Simulation summary

formula	space group	theory	remark	energy of mixing from HfSn2S2Se4 and HfSn2S2Te4 in the Cm structure [meV/atom]
HfSn2S2Te3Se	Cm, monoclinic	DFT (LDA)	doubtful: it includes the strain energy of another functional's geometry	-6.736